First-principles data

compound  space group  method  result
ZnAl$_2$SiP$_4$  Pmc2$_1$, #26  r²SCAN, of the electrons alone, at long wavelengths  birefringence 0.035; refractive index 2.894
Cu16Si11O24  P-4  r²SCAN  formation energy -1.9 eV per atom
Li$_2$PtSe$_2$  Immm, #71  r²SCAN+rVV10  net magnetic moment 0.0 μB per atom
CaAl$_2$ThO$_6$  Pmc2$_1$, #26  r²SCAN  density 6.64 g/cm³; cohesive energy 6.78 eV/atom